With PET-OMAD-S (machine-learned potential), we obtain for AgCu$_3$O$_2$ (Cmce) (ε$_{biax}$ = -1% in the (001) plane) an energy difference ΔE with respect to the unstrained lattice of 0.280 meV atom⁻¹ and an average in-plane stress (tensile positive) of -0.312 GPa.
With Stillinger-Weber (force field), we obtain for CdHg$_2$Zn$_2$S$_5$ (Imm2) (ε$_{biax}$ = +0.75% in the (010) plane) an energy difference ΔE with respect to the unstrained lattice of 0.958 meV atom⁻¹ and an average in-plane stress (tensile positive) of 0.901 GPa.
Calculations on Ge3Si (P3m1) (-1.2% uniaxial strain along [1-100]) with GGA-PBE yield an energy difference ΔE with respect to the unstrained lattice of 1.258 meV atom⁻¹ and a stress along the uniaxial loading direction (positive for tension) of -1.542 GPa.
Calculations on ordered WS$_{0.5}$Se$_{1.5}$ (P3m1) (uniaxially strained by +0.5% along [1$\bar{1}$00]) with GFN1-xTB (tight binding) yield an energy difference ΔE with respect to the unstrained lattice of 0.285 meV atom⁻¹ and a stress along the uniaxial loading direction (positive for tension) of 0.938 GPa.